First-principles data

Formula; Symmetry; System; Method; Remark; Result
La₃Lu; Imm2, #44; -; MACE-MPA-0 (machine-learned potential); -; "shear modulus (Hill average) 12.39 GPa; Young's modulus (Hill average) 32.88 GPa; highest zone-centre vibration of the computed cell 76.51 cm⁻¹; Poisson's ratio (Hill average) 0.327; longitudinal speed of sound in a polycrystal 2.622 km/s; transverse speed of sound in a polycrystal 1.330 km/s"
Hg₄Se₂TeS; P3m1, #156; periodic 1/1 multilayer; MACE-MPA-0 (machine-learned potential); -; formation energy -0.17 eV/atom
BeSiCS; -; 2D form, 2L, θ = 180°, S atop C; PBE+D3; -; binding energy of the two layers 0.274 J/m²
Sb₂Te₃; -; 2D form, two monolayers stacked with a 180° twist, tellurium above tellurium; PBE+D3(BJ)+SOC; -; ionization energy 4.66 eV
PbHfO₃; P4mm, #99; -; WC; -; mean electron effective mass 0.31 m_e
PtSe2; -; sheet, two layers, parallel, Se over a deeper Se; PBE+D3(BJ); -; ionization energy 4.79 eV
CrMoNi₆; P2₁/m, #11; periodic 2/2 multilayer; PBE; not the ground state; "density 9.034 g/cm³; mean distance to the nearest neighbour 2.479 Å; lattice constant a 4.408 Å; lattice constant b 4.164 Å; lattice constant c 10.02 Å; β of the conventional cell 90.08 °"
GaBP2O8; P-4; 2 + 2 superlattice; HSE06@PBE; -; computed band gap 6.99 eV
RbSnBr₃; Pm-3m, #221; -; PBE+D3(BJ); -; hole mass (harmonic mean over directions) 0.034 m_e
PdIrCo₄Pt₂; P2/c, #13; periodic 2/2 multilayer; LDA; -; net magnetic moment 1.01 μB/atom
FeMnB₂; Pmc2₁, #26; -; optB88-vdW; doubtful: it includes the strain energy of another functional's geometry; formation energy -0.42 eV/atom
ZrSnSe2S2; Cmmm; 1 + 1 superlattice; PET-OMat-S (machine-learned potential); -; volume 25.6 Å³/atom